{"compound": "a-InGaZnO₄ obtained at a quenching rate of 3 K ps⁻¹", "system": "In atom (neighbours O at 2.01, 2.03, 2.17 and 2.54 Å; H at 1.82 Å; nearest metal Ga at 2.97 Å; 1.62 Å from the defect) at an O vacancy holding one H (charge 0; as H on metal; the missing O was bonded to 2 In, 1 Ga and 1 Zn; nearest metals In at 1.6 Å, Ga at 2.3 Å, Zn at 2.3 Å, In at 2.4 Å and Ga at 3.4 Å)", "method": "LAK on r2SCAN geometries", "remark": "not checked against measurements; a learned potential made the glass; it may ionize in a larger cell; the isotropic part lacks core polarization; this form is never the stable one in HSE06", "¹¹⁵In hyperfine tensor average (A_xx + A_yy + A_zz)/3 [MHz]": -80.4, "smallest-magnitude principal value of the ¹¹⁵In hyperfine tensor [MHz]": -64.4, "¹¹⁵In HFCC (intermediate-magnitude principal component) [MHz]": -87.6, "largest-magnitude principal value of the ¹¹⁵In hyperfine tensor [MHz]": -89.2}
{"compound": "amorphous indium-zinc oxide (1:5 In:Zn)", "system": "In atom (neighbours O at 2.13, 2.15, 2.17, 2.23, 2.32 and 2.36 Å; nearest metal Zn at 3.15 Å; 5.19 Å from the defect) at an O vacancy holding one H (charge 0; as H on metal; the missing O was bonded to 1 In and 2 Zn; nearest metals In at 1.7 Å, Zn at 2.2 Å, Zn at 2.5 Å, Zn at 2.6 Å and Zn at 3.1 Å)", "method": "HSE06 on r2SCAN geometries", "remark": "not checked against measurements; a learned potential made the glass; this method's Ga and In couplings were 30 to 70% too small in two measured radicals; the isotropic part lacks core polarization; this form is never the stable one in HSE06", "¹¹⁵In hyperfine tensor average (A_xx + A_yy + A_zz)/3 [MHz]": -12.1, "smallest-magnitude principal value of the ¹¹⁵In hyperfine tensor [MHz]": -10.4, "¹¹⁵In HFCC (intermediate-magnitude principal component) [MHz]": -13.0, "largest-magnitude principal value of the ¹¹⁵In hyperfine tensor [MHz]": -13.0}